{"formula": "amorphous SiO2 with 4.1×10¹⁴ OH/cm²", "case": "reaction O-H* + HfCl4 → O-HfCl3* + HCl at a full inhibitor layer of (tert-butyl)(dimethylamino)dimethylsilane (bound by SiMe2(tBu)(NMe2) + H* → SiC6H15* + C2H7N; 2.1 per nm²), less one molecule per cell,, A = 1.45 nm², P = 10 Pa", "xc": "transition-state theory on optB88-vdW//r2SCAN+rVV10", "remark": "not checked against measurements; one patch of a glass that a learned potential made; the slab has a lower form; with estimated vibrations", "Arrhenius activation energy of the reaction from the adsorbed state (250 °C) [eV]": 0.54, "log10 of the rate constant of the reaction from the adsorbed state in s⁻¹ (250 °C)": 7.9, "log10 of the reverse rate constant in s⁻¹ (250 °C)": 11.3, "log10 of the reaction probability per collision (250 °C)": 0.0}
{"formula": "amorphous HfO2 with 6.7×10¹⁴ OH/cm²", "case": "HfCl4 adsorbed on a full inhibitor layer of CF3C2H4SH (bound by CF3C2H4SH + OH* → C3H4SF3* + H2O; 3.3 per nm²), less one molecule per cell,, 1.19 nm² periodic slab model", "xc": "r2SCAN+rVV10", "remark": "one patch of a glass that a learned potential made", "shortest distance from the molecule's Cl to the surface's Hf [Å]": 2.76, "shortest distance from the molecule's Hf to the surface's O [Å]": 2.03, "height of the precursor's Hf above the undisturbed layer's top heavy atom [Å]": -0.9, "net Bader charge of the adsorbed molecule [e]": -0.08}
{"formula": "TiN(111), with a full layer of O in the places of the next N, and H on one O in three", "case": "reaction Ru(PhEt)(Et-chd) → Ru(PhEt)* + Et-chd (with further changes of bonds; Ru(PhEt)(Et-chd) = (1-ethyl-1,4-cyclohexadiene)(ethylbenzene)ruthenium), 0.93 nm² cell", "xc": "RPBE//r2SCAN+rVV10", "remark": "r2SCAN+rVV10 missed its lab check on barriers; from a constrained structure, not a true saddle", "transition-state energy (relative to the separated reactants) [eV]": 1.43}
{"formula": "bare W(110) slab", "case": "reaction Hf(NMe2)4 → Hf(NMe2)3* + NMe2* (Hf(NMe2)4 = tetrakis(dimethylamido)hafnium) at a full inhibitor layer of CF3C2H4SH (bound by CF3C2H4SH → C3H4SF3* + ½ H2; 6.1 per nm²), A = 1.48 nm², P = 10 Pa", "xc": "transition-state theory on r2SCAN+rVV10", "remark": "not checked against measurements; a surface atom is drawn up, over an unknown barrier; from a constrained structure, not a true saddle; the final products' energy is unknown; with estimated vibrations", "log10 of the net rate per site in s⁻¹, ignoring competing reactions (150 °C)": -110.4, "log10 of the net rate per site in s⁻¹, ignoring competing reactions (250 °C)": -90.6, "log10 of the net rate per site in s⁻¹, ignoring competing reactions (350 °C)": -77.2}